symmetric tilt grain boundary (10-13)[1-210] in hexagonal close-packed ruthenium, 44-site bicrystal supercell, smallest width 2.7 Å, 13 Å between boundaries, stretched along the boundary normal at 0 K with lateral dimensions fixed, 450 eV energy cutoff by RPBE (remark: not checked against measurements; usually a few % past an instability) => theoretical tensile strength (peak normal stress) 33.6 GPa
the Σ3 (112)[1-10] symmetric tilt grain boundary in bcc W, pulled along its normal at 0 K with the lateral lattice held, 20-site bicrystal 2.7 Å across at its narrowest with boundaries 13 Å apart, 450 eV cutoff by PBEsol (remark: not checked against measurements; usually a few % past an instability) => theoretical tensile strength (peak normal stress) 49.6 GPa
InP (F-43m), ordered alloy with Mg on 1 of 8 In sites, neutral In7MgP8 cell of symmetry F-43m, in tension along [111], other stresses relaxed by r2SCAN (remark: not checked against measurements; earlier instabilities weren't tested) => ideal tensile strength (ITS, first local maximum in true stress) 12.3 GPa, engineering strain at the peak of the tensile stress–strain curve 16.6 %, relative change in theoretical tensile strength σth vs. the pure host -2.7 %
IrAl3 (P63/mmc), Na3As-type structure, in tension along [10-10], other stresses relaxed by RPBE (remark: the same calculation in r2SCAN missed its lab check) => ideal tensile strength (ITS, first local maximum in true stress) 7.88 GPa
SiC (silicon carbide) (P63mc, hexagonal), polytype 6H, tensile axis [0001], other σij = 0 by RPBE (remark: the same calculation in r2SCAN missed its lab check) => ideal tensile strength (ITS, first local maximum in true stress) 43.1 GPa